[r2SCAN] cubic DyAl3 (Pm-3m): calculated density = 5.34 g/cc, energy above the convex hull of competing phases = 19 meV/atom, electronic density of states at the Fermi level N(E_F) = 0.27 per eV per atom; vs experiment: DyAl3 (phase not stated): density = 5.267 g/cm³ (X-ray density)
[r2SCAN] tetragonal Hf2Zr8NiSb5 (I422): contribution of {001} to the surface area of the equilibrium crystal shape (ECS) = 0.7 %
[r2SCAN] orthorhombic Tb3B2N4 (Immm) (remark: 4f moments left out): magnetic moment per atom = 0.00 μ_B/atom
[r2SCAN, for its lowest face] rhombohedral YTaC2 (R-3m): specific surface energy = 1.31 J m⁻², work function Φ = 3.70 eV
[r2SCAN+rVV10] triclinic RbSbF5 (P1), (0 1 1) surface: electron affinity at the semilocal level = 3.92 eV, semilocal ionisation potential IP = E_vac − E_V = 7.66 eV
[HSE06 with spin-orbit coupling where it matters, over all directions] orthorhombic Mg3MoN4 (Pmn2_1): electron effective mass m* = 3.34 m_0
[r2SCAN] orthorhombic CuInSeS (I2_12_12_1): calculated density = 5.27 g/cc, energy above the convex hull of competing phases = 5 meV/atom, cohesion energy = 3.54 eV atom⁻¹
[r2SCAN] hexagonal Zr2GeTe (P6_3/mmc): mean specific surface energy of the Wulff polyhedron = 1.20 J m⁻², largest {hkl} Wulff area fraction = 37.5 %, Wulff shape flatness = 1, equilibrium crystal shape (ECS) elongation = 1.06, equilibrium crystal shape (ECS) sphericity Ψ = 0.94, E_form (5 nm NP) = -0.796 eV atom⁻¹
[the study of a defect (r2SCAN, against HSE06's band edges)] BeZnGe2As4 (I-42m), In on Ge's site: defect formation energy E_f (E_F at midgap, most favorable chemical potentials) = 0.31 eV
[HSE06] orthorhombic PdS2: theoretical minimum vertical gap between the valence and conduction bands = 1.74 eV
[RPBE] cubic Mn2VGe (Fm-3m), (1 1 0) surface: ΔE_ads of undissociated NH3 at the RPBE level = -0.57 eV
[HSE06] VSi31O64 (C2): theoretical bandgap = 3.15 eV
[r2SCAN] tetragonal Cu2BeSiSe4 (I-42m): high-frequency dielectric constant ε_∞ (r2SCAN) = 7.90
[r2SCAN, against HSE06's band edges] tetragonal Mg2SeS (P-4m2), point defect Co_{i}: donor level below the CBM = 0.52 eV, distance of the deepest charge transition level from the closer band edge = 0.63 eV
[HSE06+D3] Bi4Sb2Se3 (P-3m1): lowest E_f (antisite pair) = 0.47 eV
[r2SCAN] monoclinic MgSi (P2_1/m), (0 1 3) surface: surface energy γ = 0.66 J m⁻²
[r2SCAN+rVV10] monoclinic C6H12O (Pc), (1 0 1) surface: surface energy γ = 0.16 J m⁻²
[r2SCAN] trigonal Pd2Bi3Se (P-3m1), (0001) surface: r2SCAN-calculated hydrogen adsorption energy ΔE_H = 0.41 eV, r2SCAN-calculated oxygen adsorption energy ΔE_O = 1.29 eV, difference in adsorption energies (H minus O) at the r²SCAN level = -0.88 eV
[band alignment (HSE06, as a correction to r2SCAN+rVV10)] ScO2 (C2/m), (11-1) surface (remark: about 0.6 eV less on a face of like energy): HSE06 CBO vs. InP at the lowest-energy facet = 2.37 eV
[r2SCAN+rVV10] monoclinic CuCrAs2S6 (C2), (0 0 1) surface: E_vac − E_VBM = 5.66 eV
[LDA] hexagonal Zr6CoAs2 (P-62m), compare: mixture: volume in the local-density approximation = 18.28 Å^3/atom, formation energy in the local density approximation = -0.809 eV atom⁻¹
[the study of a defect (r2SCAN, against HSE06's band edges, with one trapped carrier's self-interaction removed)] cubic ZnBe3Se4 (P-43m), point defect Sb_{Se}: defect formation energy E_f (E_F at midgap, most favorable chemical potentials) = 1.48 eV
[r2SCAN] tetragonal Fe3AlSi2 (P4/mmm): lowest E_f (antisite pair) = -0.13 eV
[the study of a defect in HSE06 (with r2SCAN's lattice and size correction)] Ba3Ho2O6 (I4/mmm), Hf on Ho's site (remark: 4f levels left out): HSE06 donor ionization energy = 0.50 eV, deepest defect level from the nearest band edge (HSE06) = 0.50 eV
[r2SCAN+rVV10] tetragonal MgHgCd2Te4 (I-42m): elastic shear modulus = 13 GPa, Young's modulus = 36 GPa
[r2SCAN] monoclinic Ca2Au9Zn3 (C2/c): elastic shear modulus = 28 GPa, Young's modulus = 77 GPa
[r2SCAN+U] hexagonal FeInO3 (P63/mmc): equilibrium crystal shape (ECS) elongation = 1.22, Wulff shape flatness = 1, largest {hkl} Wulff area fraction = 59 %, mean specific surface energy of the Wulff polyhedron = 1.29 J m⁻², E_form (5 nm NP) = -1.686 eV atom⁻¹, equilibrium crystal shape (ECS) sphericity Ψ = 0.92
[r2SCAN] rhombohedral NiGe64 (R-3m), point defect O_{i}: volume change on inserting one O atom = 10.4 Å3, change in total cell magnetisation on addition of one oxygen atom = 0.00 Bohr magnetons
[r2SCAN] monoclinic K2Mn2C12O12·2H2O (P2_1/c): calculated density = 2.44 g/cc, energy above the convex hull of competing phases = 123 meV/atom, cohesion energy = 5.49 eV atom⁻¹
[evGW0 from r2SCAN] Mg2Ge3O8 (C2/m): E_g^dir (evGW₀) = 6.92 eV
[r2SCAN] monoclinic Mg2SnGeN4 (Pc): volume per atom = 12.8 Å^3/atom
[r2SCAN] orthorhombic TbPt4Ag (Cmmm): E_form = -0.63 eV atom⁻¹